Computed values

## palmierite-type Ba3Nb2O8 (space group R-3m), Si-on-O substitution (SiO) (2-fold site), 1 in every 32 substituted
HSE06 results
calculated widest gap near the Fermi level: 2.054 eV
calculated gap between filled and empty levels: 2.054 eV
net spin moment of the cell: 2 μB

## orthorhombic PbSn3Te4 (space group Cmmm)
HSE06 results
calculated widest gap near the Fermi level: 0.286 eV
calculated gap between filled and empty levels: 0.286 eV

## Mg3Pb12Te2S10Se3 (space group Cm), middle pair
HSE06 results
calculated widest gap near the Fermi level: 1.010 eV
calculated gap between filled and empty levels: 1.010 eV
interaction energy of the pair (negative for attraction): -0.008 eV

## Cs5Nb2S4Cl9 (space group Immm)
MN15 results
calculated widest gap near the Fermi level: 4.702 eV
calculated gap between filled and empty levels: 4.702 eV